Crystal; Space group; Functional; Net moment [μB per atom]
RbBaYWO6; P4/nmm; r²SCAN; 0.00
BaPt2S3; P41212; r²SCAN; 0.00
RbK3O; P63/mmc; GGA-PBEsol; 0.00
Sc3MgAl12; Im-3m; r²SCAN; 0.00
La2Zn6Si3; P-62m; r²SCAN; 0.00
YTc2; Pnma; r²SCAN; 0.00
HgGeO3; R-3; HSE06+D3; 0.00
MgGa2GeN4; Pmn21; r²SCAN; 0.00